Calculated properties

fluorite CoSi2 Σ11 (113)[1-10] STGB containing Ti substituted for Co, solute coverage 1.07 atoms/nm² | DFT-r2SCAN (remark: not checked against measurements) | most-stable-site segregation energy, bulk CoSi2 same-site reference, negative when bound: -1.21 eV